DFT results

compound, space group, system, functional, remark, result
CdMoO6Te, "P-42_1m, No. 113", "ultrathin sheet, 2-layer", HSE06@PBE, -, ionization energy 8.86 eV
Pb3SSeTe, "P3m1, No. 156", "(11-20)-oriented surface, 8.7 Å thick film", PW91, doubtful: it includes the strain energy of another functional's geometry, surface energy 0.25 J/m2
ordered AlAs0.5Sb0.5, "R3m, No. 160", "(11-20)-oriented surface, 10.6 Å thick film", PBE0@PBE, -, calculated smallest direct gap 2.250 eV
Zn2SiO4 (zinc silicate), "Pbam, No. 55", -, SevenNet-0 (machine-learned potential), -, bulk modulus 153 GPa
ordered Sc0.5In0.5N, "R-3m, No. 166", "(10-10)-oriented surface, 5.6 Å thick film", PBEsol, -, mean distance to the nearest neighbour 2.085 Å; distance between the film's outermost nuclei 4.411 Å; shortest distance between two atoms 1.991 Å
Cr2GeSe6Si, "R3, No. 146", "ultrathin sheet, 2-layer", HSEsol, -, net magnetic moment 0.60 μB/atom
R8 tin, "R-3, No. 148", "(11-20)-oriented surface, 18.3 Å layer with hydrogen surface passivation", PBEsol, -, distance between the film's outermost nuclei other than H 16.90 Å; shortest distance between two atoms other than H 2.810 Å
Mo3ReSe8 (molybdenum rhenium selenide), "Pmm2, No. 25", "substitutional Bi impurity at the Mo site (site 1 of 3), sublattice concentration 1/6", r²SCAN, -, density of states within about 0.4 eV of the Fermi level 0.465 states/eV per atom